First-principles data

formula, space group, case, functional, result
C26H16Se2, P2_1/c, -, MS0, calculated Eg^dir 2.410 eV
Ba2ZrTiO6, P4/mmm, -, GW (G0W0@r2SCAN), calculated Eg^dir 3.615 eV; median of the energy distribution of optical transitions 9.440 eV
Pd2SeS3, P2_1, under biaxial strain of -0.8% in the (001) plane, M06-SX, calculated Eg^dir 2.065 eV
AgSnGaF6, P3, +1.5% biaxial strain in the (0001) plane, DD-RSH-CAM, calculated Eg^dir 7.212 eV